| Compound | Symmetry | Case | Method | Remark | Result | measured |
|---|---|---|---|---|---|---|
| NiZnTa4Se10 | - | atomically thin sheet | PBE | - | average nearest-neighbour interatomic distance 2.462 Å; geometric thickness (center to center of the outermost atoms) 4.532 Å; lattice parameter a 3.560 Å; lattice parameter b 15.68 Å; average distance d_avg from Ni to the 4 nearest atoms 2.369 Å; average distance d_avg from Zn to the 4 nearest atoms 2.419 Å | - |
| aluminum tantalate | C2/m | (001)-oriented surface, film thickness 18.4 Å | PBEsol | - | average nearest-neighbour interatomic distance 1.865 Å; separation of the film's two opposite outermost atomic planes 16.90 Å; smallest interatomic separation 1.794 Å | - |
| Ti4Co4SbAs3 | P-43m | - | PBEsol | - | isotropic shear modulus μ (Hill approximation) 92.54 GPa; Hill Young's modulus EH 235.5 GPa; maximum phonon frequency at Γ (simulation cell) 326.8 cm⁻¹; mixing energy relative to TiCoSb and TiCoAs in the F-43m structure 26.32 meV atom⁻¹; polycrystalline Poisson's ratio ν (Hill average) 0.272; aggregate compressional wave velocity VP 6.382 km/s | - |
| Ga4As3N | P-43m | - | revPBE | doubtful: it includes the strain energy of another functional's geometry | mixing energy relative to GaAs and GaN in the F-43m structure 201.1 meV atom⁻¹ | - |
| ordered PdGe0.5Si0.5 | Pmc21 | (010)-oriented surface, film thickness 18.8 Å | LDA | - | calculated E_gap 0.0 eV | - |
| Ge2N2O | Cmc21 | (110) surface, 9.8 Å film | r2SCAN | - | calculated E_gap 2.5 eV | - |
| BiRh2Zr2Sb | R3m | - | PBE | - | me* 1.68 m₀ | - |
| WHfO4 | Cmmm | (010)-oriented surface, film thickness 7.0 Å | PBE | - | WF 3.7 eV | - |
| Co2ThAs2 | - | (100) thin film, ca. 8 Å thick, in the ordered crystal's own setting, outermost Co sites occupied by Ni | r2SCAN | - | mean density of states in a window of roughly ±0.2 eV centred on EF 0.498 states/eV per atom; degree of spin polarisation around EF -3.85 %; largest single-site spin moment (m_max) 0.905 μB | - |
| Mg2TiGeO6 | R3 | N substituting for O (site 2 of 2), 1 in 24 | PBE | - | energy of substitution 5.2 eV | - |
| GaTlZnO4 | R3m | neutral point defect v_{O} (next to 1 Zn), 28-atom supercell, referenced to the pure elements | PBEsol | - | formation energy E_f 2.5 eV | - |
| TiZnSb2 | R3m | atomically thin sheet, N = 4 layers | LDA | doubtful | WF 4.7 eV | - |
| CuBiSeO | P4/nmm | - | HSEsol | - | calculated Eg (direct) 1.095 eV | - |
| titanium dioxide | Pnma | (001)-oriented surface, film thickness 4.5 Å | PBEsol | - | electron affinity χ 4.2 eV | TiO2 (rutile, P42/mnm): electron affinity = 3.9 eV (approximate) |
| SnCoRu2 | Fm-3m | neutral point defect Co_{Sn}, 32-atom simulation cell | PBEsol | - | avg. 1NN radial relaxation around the defect (+ outward, − inward) -0.140 Å; maximum atomic displacement in the host lattice 0.371 Å | - |
| TaSi4C5 | R3m | - | r2SCAN | - | mean density of states in a window of roughly ±0.4 eV centred on EF 0.182 states/eV per atom | - |
| Al3BP4 | P-43m | - | PET-OMat-S (machine-learned potential) | - | E_form -0.4 eV per atom | - |
| AlIn2As2Sb | P3m1 | (11-20)-oriented surface, film thickness 8.6 Å | PET-OMAD-S (machine-learned potential) | - | surface formation energy 0.5 J/m² | - |
| Heusler LiAg2In | Fm-3m | Ga substituting for Li, 1 in 8 | PBE | doubtful: it includes the strain energy of another functional's geometry | energy of substitution 1.0 eV | - |
| Al4ZnMgO8 | F-43m | neutral point defect v_{O} (next to 3 Al and 1 Mg), 28-atom supercell, referenced to the pure elements | SevenNet-l3i5 (machine-learned potential) | - | formation energy E_f 7.5 eV | - |
| TiSnO4 | I41md | (110)-oriented surface, film thickness 4.7 Å | PBE | - | VBM depth below vacuum 8.0 eV | - |
| Al2BAs3 | P3m1 | point defect Se_{As} (next to 1 B), 1 out of 12 | PBE | - | energy of substitution 0.4 eV | - |
| rock-salt scandium nitride | - | (001)-oriented surface, film thickness 20.3 Å | PBE | - | surface formation energy 1.2 J/m² | - |
| CuNa2F4 | P21/c | - | SevenNet-0 (machine-learned potential) | - | E_form -2.2 eV per atom | - |